{"compound": "CSi", "space_group": "F-43m", "system": "Na interstitial at the Si-core 90° Shockley partial dislocation, Burgers vector 1/6⟨112⟩, line along ⟨110⟩, glide plane (111), core structure: glide set, with the double-period reconstruction, one defect per 12.3 Å of line", "method": "r²SCAN", "remark": "this method missed its lab check in Si", "defect–dislocation binding energy for q = +1, positive for attraction [eV]": 3.21}